First-principles data

Crystal	System	Functional	Remark	Ir 4f7/2 BE (vs. E$_{F}$, one-point calibration to experiment) [eV]	Ir 4f7/2 chemical shift referenced to the substrate's own Ir 4f7/2 line [eV]	Initial-state contribution to the Ir 4f7/2 core-level shift relative to the substrate peak [eV]	Final-state contribution to the Ir 4f7/2 core-level shift relative to the substrate peak [eV]
0.25 ML O(fcc)/Ir(111)-(2×2)	surface Ir atom (bonded to 9 Ir, and to B of the adsorbate; 1.2 Å below the adsorbate-free surface's top heavy atom) beside reacted BH3 (split into B (on Ir and O), 2 × H (on Ir) and OH (with O from the slab, with no bond to the surface)), θ = 0.98 nm⁻²	r2SCAN ΔSCF on r2SCAN+rVV10 geometries	its lab check passed, but had no case like this; other products may be lower	60.46	-0.35	-0.43	0.08